compound, symmetry, theory, result
tetragonal PbCdNa2O4, "I-42m, no. 121", DFT-LDA, computed band gap E_g 0.84 eV
tetragonal Bi2TmSe4Br, "P4/mmm, no. 123", HSE, atomic volume 29.9 Å3/atom